Simulation summary

At the PBE level, InGaO3 in R32 shows a calculated Eg of 1.7 eV. In experiments on InGaO3 (β-Ga2O3 type, C2/m), the band gap is 3.3 eV (approximate).

At the PBE+D3(BJ) level, AuGaSeTe in R3m shows a V/N of 25 Å^3/atom.